First-principles data

| Formula | Symmetry | Theory | Result |
|---|---|---|---|
| TlPbPuBr6 | P-31c | r2SCAN+rVV10 | nearest neighbours (Pu–Br) 2.88 Å; nearest neighbours (Pb–Br) 3.02 Å; nearest neighbours (Tl–Br) 3.27 Å |
| CsHg2F7 | Cmmm | HSE06 hybrid DFT | computed band gap 0.00 eV |
| SrCu2Sb2 | I4/mmm | r2SCAN meta-GGA | resistivity times mean free path along worst axis 28.0 ×10⁻¹⁶ Ω m² |
| CsBeGaI4 | P2_1/m | r2SCAN+rVV10 | quadrupole coupling size (Be) 0.035 MHz; highest NQR line (Be) 0.018 MHz; field gradient Vzz (Ga) -2.34 ×10²¹ V/m²; field gradient's asymmetry (Ga) 0.93; quadrupole coupling size (Ga) 9.65 MHz; highest NQR line (Ga) 5.47 MHz |
| Rb2CuBr3 | Pnma | r2SCAN+rVV10 | electron mass (along b) 0.29 m_e; electron mass (along c) 0.40 m_e; electron mass (along a) 0.42 m_e |
| Nb6FeCu | I4/mmm | r2SCAN+SOC | magnetic anisotropy constant 0.33 MJ/m³; magnetic anisotropy energy 0.27 meV per magnetic atom |
| AgAu3Sn | Cmcm | r2SCAN meta-GGA | states at the Fermi level 0.27 per eV per atom |
| Y4InSn3 | Pmm2 | r2SCAN meta-GGA | formation energy -0.81 eV/atom |
| Sr4As2Te | Fd-3m | r2SCAN+rVV10 | electrons per atom (filled shells, Te 5p) 5.4; band centre from the valence band top (filled shells, Te 5p) -1.49 eV |
| Pt2PdAl | P4/mbm | r2SCAN meta-GGA | reflectance (450 nm) 55 %; reflectance (550 nm) 58 %; reflectance (633 nm) 57 %; reflectance (650 nm) 58 % |
| TlNb(PO4)2 | C2/m | r2SCAN meta-GGA | energy above hull 0.0 meV/atom; cohesive energy 5.57 eV/atom; density 4.28 g/cm³; formation energy with spin-orbit coupling -2.386 eV/atom |
| Hf7ZrO16 | P-1 | r2SCAN meta-GGA | electrons per atom (filled shells, Hf 5d) 1.7; band centre from the valence band top (filled shells, Hf 5d) -3.41 eV; electrons per atom (filled shells, Zr 4d) 1.7; band centre from the valence band top (filled shells, Zr 4d) -3.36 eV; electrons per atom (filled shells, O 2p) 4.9; band centre from the valence band top (filled shells, O 2p) -2.40 eV |
| CaLaGaGe | Amm2 | r2SCAN meta-GGA | absorption of a small sphere in water (400 to 700 nm) 14 μm²/μm³; absorption of a small sphere in water (700 to 1350 nm) 5.2 μm²/μm³ |
| C7H5Cl2FN2O3 | P-1 | r2SCAN+rVV10 | nearest neighbours (C–C) 1.38 Å; nearest neighbours (C–Cl) 1.72 Å |
| Ir2Zn3Ga | C2/c | r2SCAN meta-GGA | mean Bader charge (Ir) -0.99 e; mean Bader charge (Zn) 0.45 e; mean Bader charge (Ga) 0.62 e |
| Ca4RhZn3 | Pmm2 | r2SCAN meta-GGA | states at the Fermi level 0.57 per eV per atom |